Computed values

rutile MgF2 (P42/mnm)
functional: GW (G0W0 from PBE)
calculated direct band gap: 11.32 eV
lab value: optical gap = 11.8 eV (single crystal, approximate one-photon absorption edge)